Simulation summary

Crystal & System & Method & Remark & Result \\
\hline
O at the Σ9 symmetric tilt GB in fcc Cu with boundary plane (221) and tilt axis [1$\bar{1}$0] & interstitial dopant, areal concentration 2.61×10¹⁸ m⁻² & LAK + Landauer transport & the same calculation in r2SCAN missed its lab check on pure metals' clean boundaries & additional specific resistance due to the solute 0.278 fΩ m²; resistance-area product 0.531 fΩ m²; average probability of electron reflection 37.7 %; G/A (Landauer) 0.7093 ×10¹⁵ S/m² \\
H at the (10-13)[1-210] symmetric tilt grain boundary in hcp Ru & interstitial, 4.5 solute atoms per nm² & PBEsol + Landauer transport & the same calculation in r2SCAN missed its lab check on pure metals' clean boundaries; may not be converged & additional specific resistance due to the solute 0.026 fΩ m²; resistance-area product 0.347 fΩ m²; average probability of electron reflection 37.7 %; G/A (Landauer) 1.088 ×10¹⁵ S/m² \\
Mg solute at the Σ5(001) twist GB in bcc Mo & occupying Mo lattice sites, 1.01 solutes per nm² & PBEsol + Landauer transport & the same calculation in r2SCAN missed its lab check on pure metals' clean boundaries; may not be converged & additional specific resistance due to the solute -0.020 fΩ m²; resistance-area product 1.05 fΩ m²; average probability of electron reflection 57.3 %; G/A (Landauer) 0.5439 ×10¹⁵ S/m² \\
Al-on-Ru substitutional defect at a CsCl-type RuAl asymmetric grain boundary (Σ27, 35.4°, (1 $\bar{4}$ 1)/($\bar{1}$1 $\bar{4}$ 5)) & antisite coverage 3.53 atoms/nm², most stable arrangement identified & LAK + Landauer transport & the same calculation in r2SCAN missed its lab check on pure metals' clean boundaries; includes any change in the boundary's own structure & additional specific resistance due to the solute 0.131 fΩ m² \\